Within MACE-MPA-0 (machine-learned potential), RuRh2Pt in #139 is found to have a second-order elastic constant C44 of 190.2 GPa, a Hill-averaged Poisson ratio of 0.280, a v_L (polycrystal) of 5.876 km/s, an aggregate shear-wave velocity V_S of 3.248 km/s and a Debye characteristic temperature from elastic data of 443.2 K.
SrCdAgSn2 in I-4m2 was studied in PET-OMat-S (machine-learned potential), where its second-order elastic constant C44 equals 8.54 GPa, its Hill-averaged Poisson ratio equals 0.363, its v_L (polycrystal) equals 3.035 km/s, its aggregate shear-wave velocity V_S equals 1.407 km/s and its Debye characteristic temperature from elastic data equals 156.2 K.
InAl2SbAs2 in #156 was studied in PET-OMAD-S (machine-learned potential), where its second-order elastic constant C44 equals 24.93 GPa, its Hill-averaged Poisson ratio equals 0.281, its empirically estimated Vickers hardness equals 4.313 GPa, its v_L (polycrystal) equals 4.535 km/s, its aggregate shear-wave velocity V_S equals 2.502 km/s and its Debye characteristic temperature from elastic data equals 277.7 K.
BaSr2Zn in P4mm was studied in PET-OMAD-S (machine-learned potential), where its second-order elastic constant C44 equals 11.29 GPa, its Hill-averaged Poisson ratio equals 0.205, its v_L (polycrystal) equals 2.763 km/s, its aggregate shear-wave velocity V_S equals 1.683 km/s and its Debye characteristic temperature from elastic data equals 160.1 K.